Calculated properties

Within DFT (r2SCAN), AgAl2Au7 in I4/mmm is found to have a Fermi-level DOS projected onto Ag 4d orbitals (per eV per Ag atom) of 0.046, a Fermi-level DOS projected onto Au 5d orbitals (per eV per Au atom) of 0.083 and a Fermi-level DOS projected onto Al 3p orbitals (per eV per Al atom) of 0.45.
Ce2Pt4Si2P in Cm was studied in DFT (r2SCAN), where its average volume of cerium atoms by Bader partitioning equals 19.2 Å³, its average volume of platinum atoms by Bader partitioning equals 22.9 Å³, its average volume of silicon atoms by Bader partitioning equals 12.1 Å³ and its average volume of phosphorus atoms by Bader partitioning equals 15.3 Å³.
La2GdMg3Ir2Pd in Amm2 was studied in DFT (r2SCAN), where its E_form equals -0.66 eV per atom.
Within DFT (r2SCAN), BaGaMg2Si in I4mm is found to have an incompressibility of 47 GPa.
Within r2SCAN+rVV10, As2Cl9Cs3 in P-3m1 is found to have an electron band mass of 0.61 m_e.
Cd2O4Pt in Pbam was studied in DFT (r2SCAN), where its m_e* along b equals 0.28 m_e, its c-axis electron effective mass equals 0.28 m_e and its effective mass of electrons along the crystallographic a axis equals 0.31 m_e.
Within DFT (r2SCAN), RhSb2Zr6 in P-62m is found to have an average partial charge on zirconium by Bader partitioning of 1.03 e, an average partial charge on rhodium by Bader partitioning of -2.48 e and an average partial charge on antimony by Bader partitioning of -1.85 e.
Within DFT (r2SCAN), GeO8Y4 in Pnma is found to have an E_above_hull of 0.0 meV atom⁻¹, a crystal binding energy relative to isolated atoms of 6.76 eV per atom and a calculated density of 5.26 g/cm3. In experiments on GeO8Y4 (phase not stated), the density is 5.1 g/cm³.